DFT results

| Crystal | Symmetry | Theory | Result |
|---|---|---|---|
| BaMoAsO6 | No. 163 | r2SCAN meta-GGA | cell parameter a 5.165 Å; lattice parameter c 11.32 Å; D_calc 5.131 g cm⁻³; mean NN distance 1.961 Å |
| WRh7 | No. 225 | r2SCAN meta-GGA | cell parameter a 7.645 Å; D_calc 13.44 g cm⁻³; mean NN distance 2.703 Å |